With DFT (r2SCAN), we obtain for GaSi5 (P-3m1) an atomic volume of 20.7 Å³ per atom.